DFT results

Calculations on Si_{P} in Al2NP (P3m1) (1 in every 9 substituted) with DFT (LDA) (remark: doubtful: the moment doesn't fit the electron count, so bands are partly filled on this k-mesh) yield a total spin magnetic moment of the cell of 0.688 Bohr magnetons and a largest on-site spin moment of 0.090 Bohr magnetons.
Calculations on the (110) surface of RuCoPtNi (P4mm) (5.6 Å film) with SevenNet-0 (machine-learned potential) yield a surface energy per unit area of 2.3 J m⁻².
Calculations on AuCuInSn (P3m1) with DFT-PBEsol yield a DOS near EF (about ±0.4 eV) of 0.341 states/eV per atom.
With DFT-r2SCAN, we obtain for ZnSiPAs (Cc) a harmonic mean of the directional hole effective masses of 0.238 mₑ.
Calculations on neutral Al_{Ga} in In2GaAlO6 (R3) (supercell size: 40 atoms, reference: pure elements) with DFT-PBE yield a formation energy E_f of -2.7 eV.
Calculations on TiSnSe4 (Imma) with DFT-PBE yield an E_form of -0.7 eV/atom.
Calculations on zinc-blende GaBi (F-43m) with DFT-PBEsol yield a cell length a of 6.332 Å.
Calculations on a 2D sheet of GeBi2Te4 (R-3m) (number of layers: 2) with rev-vdW-DF2 yield an EA of 4.4 eV.